Calculated properties

orthorhombic WP, r2SCAN-relaxed structure, b < a < c / r2SCAN / mean Fermi velocity v$_F$ 4.72 ×10⁵ m/s
PtIn in C2/m, crystal structure from r²SCAN, cell edges b, c, a in order of increasing length / r²SCAN + SOC / mean Fermi velocity v$_F$ 7.22 ×10⁵ m/s
La$_3$In$_4$Ge in I4/mcm, r2SCAN-optimized geometry / r²SCAN + SOC / mean Fermi velocity v$_F$ 2.93 ×10⁵ m/s
CaZnSn in P63mc, r2SCAN structure / HSE06 / mean Fermi velocity v$_F$ 6.11 ×10⁵ m/s
CsRu2As2 in I4/mmm, r2SCAN structure / PBEsol / mean Fermi velocity v$_F$ 3.84 ×10⁵ m/s
CaPtAs in I4$_1$md, r2SCAN-optimized geometry / r2SCAN / mean Fermi velocity v$_F$ 4.94 ×10⁵ m/s
ZrMoGe in Pnma, r2SCAN-relaxed structure, b < a < c / PBEsol / mean Fermi velocity v$_F$ 3.77 ×10⁵ m/s
LaNi$_2$Si$_2$ in I4/mmm, r2SCAN-optimized geometry / PBEsol / mean Fermi velocity v$_F$ 4.73 ×10⁵ m/s
BaPt2 in Fd-3m, r2SCAN structure / LAK / mean Fermi velocity v$_F$ 4.62 ×10⁵ m/s
CaNiIn4 in Cmcm, r2SCAN structure, axes a < c < b / r2SCAN / mean Fermi velocity v$_F$ 8.55 ×10⁵ m/s
La$_4$C$_2$Cl$_5$ in Immm, crystal structure from r²SCAN, cell edges a, b, c in order of increasing length / r2SCAN (remark: without dispersion, so weakly bound layers or chains may lie too far apart) / mean Fermi velocity v$_F$ 4.34 ×10⁵ m/s
BaGe in Cmcm, r2SCAN cell and atomic positions, with b > a > c / HSE06 / mean Fermi velocity v$_F$ 5.67 ×10⁵ m/s
Mg$_2$Ir$_5$GaB$_2$ in P4/mbm, r2SCAN-optimized geometry / r²SCAN + SOC / mean Fermi velocity v$_F$ 6.26 ×10⁵ m/s
B2 ScRh in Pm$\bar{3}$m, r2SCAN-optimized geometry / LAK / mean Fermi velocity v$_F$ 7.38 ×10⁵ m/s
hexagonal Mg$_2$Ni, r2SCAN-optimized geometry / PBEsol / mean Fermi velocity v$_F$ 5.02 ×10⁵ m/s
LaPdGa$_6$ in P4/mmm, r2SCAN-optimized geometry / r2SCAN / mean Fermi velocity v$_F$ 8.03 ×10⁵ m/s
Na$_5$Sn$_2$ in R$\bar{3}$m, r2SCAN-optimized geometry / LAK / mean Fermi velocity v$_F$ 6.25 ×10⁵ m/s
Au, r2SCAN-optimized geometry / r²SCAN + SOC / mean Fermi velocity v$_F$ 13.7 ×10⁵ m/s
LuRu$_3$B$_2$ in P6/mmm, r2SCAN-optimized geometry / LAK / mean Fermi velocity v$_F$ 4.51 ×10⁵ m/s
Pd$_3$Tl$_2$S$_2$ in R$\bar{3}$m, r2SCAN-optimized geometry / HSE06 / mean Fermi velocity v$_F$ 5.43 ×10⁵ m/s
LaRh3Ga2 in P6/mmm, r2SCAN structure / PBEsol / mean Fermi velocity v$_F$ 6.32 ×10⁵ m/s
Ti2GaN in P63/mmc, r2SCAN structure / r²SCAN + SOC / mean Fermi velocity v$_F$ 4.41 ×10⁵ m/s
1T-TiSe$_2$, r2SCAN-optimized geometry / PBEsol (remark: without dispersion, so weakly bound layers or chains may lie too far apart; it has a gap, or nearly one, in some functional, so may be no metal; the lattice has imaginary phonons at 295 K in one or more functionals) / mean Fermi velocity v$_F$ 4.35 ×10⁵ m/s
MoPt$_2$ in Immm, crystal structure from r²SCAN, cell edges a, b, c in order of increasing length / PBEsol (remark: the lattice has imaginary phonons at 295 K in one or more functionals) / mean Fermi velocity v$_F$ 6.07 ×10⁵ m/s
LuIrSi in Pnma, r2SCAN-relaxed structure, b < a < c / r²SCAN + SOC / mean Fermi velocity v$_F$ 3.62 ×10⁵ m/s
SrPtGe in P2$_1$3, r2SCAN-optimized geometry / PBEsol / mean Fermi velocity v$_F$ 5.90 ×10⁵ m/s
Pd$_2$As in Cmc2$_1$, r²SCAN meta-GGA geometry, axes labelled b, c, a from longest to shortest / PBEsol / mean Fermi velocity v$_F$ 4.23 ×10⁵ m/s
YCuIn in P$\bar{6}$2m, r2SCAN-optimized geometry / PBEsol / mean Fermi velocity v$_F$ 5.15 ×10⁵ m/s
TiPdGe in P$\bar{6}$2m, r2SCAN-optimized geometry / r2SCAN / mean Fermi velocity v$_F$ 2.44 ×10⁵ m/s
bcc Mg, r2SCAN-optimized geometry / r2SCAN (remark: the lattice has imaginary phonons at 295 K in one or more functionals) / mean Fermi velocity v$_F$ 12.7 ×10⁵ m/s
LuCoGe$_2$ in Cmcm, r²SCAN meta-GGA geometry, axes labelled b, c, a from longest to shortest / r²SCAN + SOC / mean Fermi velocity v$_F$ 6.26 ×10⁵ m/s
C15 CaPd$_2$ in Fd$\bar{3}$m, r2SCAN-optimized geometry / r²SCAN + SOC / mean Fermi velocity v$_F$ 4.68 ×10⁵ m/s